First-principles data

| crystal | system | functional | remark | average energy of the spin-minority Ta d-derived level within the conduction band, referenced to the valence-band maximum [eV] | onset of the minority-spin Ta d-derived conduction-band states above the VBM [eV] | upper edge of the minority-spin Ta d resonance in the conduction band relative to the VBM [eV] | minority-spin Ta d-level occupancy in the CB [%] | fraction on the tantalum atom of the minority-spin Ta d level in the conduction band [%] |
|---|---|---|---|---|---|---|---|---|
| rutile GeO<sub>2</sub> (P42/mnm) doped with Ta on 6.25% of the Ge sites (2.2×10²¹ cm⁻³) | neutral dopants arranged periodically, fixed undoped r2SCAN cell, without spin-orbit interaction | r²SCAN | not checked against measurements; dopant states pin the Fermi level, so the carrier count is an estimate | 5.00 | 4.47 | 5.53 | 0.0 | 60 |